Computed values

formula  case  theory  remark  total electron-impact ionization cross section at 15 eV [Å²]  total electron-impact ionization cross section at 20 eV [Å²]  total electron-impact ionization cross section at 30 eV [Å²]  total electron-impact ionization cross section at 50 eV [Å²]  total electron-impact ionization cross section at 70 eV [Å²]  total electron-impact ionization cross section at 100 eV [Å²]
gaseous CF3O  name: trifluoromethoxy radical  binary-encounter-Bethe (BEB) theory on G0W0 levels//ωB97X-D3(BJ)  not checked against measurements  0.0199  0.579  2.39  4.61  5.64  6.17